First-principles data

HSE06 on r2SCAN geometries run on low-density a-InGaZnO4 (ρ = 5.24 g/cm³), Zn atom (bonded to 3 O; 3.28 Å from the defect) at an O vacancy holding one H (charge -1; as H on metal; the missing O was bonded to 2 Ga and 1 Zn; nearest metals Ga at 2.0 Å, Ga at 2.2 Å, In at 2.6 Å, Zn at 2.6 Å and Ga at 3.3 Å) (remark: such values missed their lab check; a learned potential made the glass; it may ionize in a larger cell; metals trap two of the electrons, and in HSE06 such forms are almost never as stable as charge +1) finished: quadrupole coupling C_Q of ⁶⁷Zn = 52.0 MHz